With HSE, we obtain for the (100) GdNiO3 surface [#62] (10.9 Å film) a density of states within about 0.2 eV of the Fermi level of 0.051 states/eV per atom, a spin polarisation near the Fermi level of 100 % and a largest spin moment on one atom of 6.941 μB.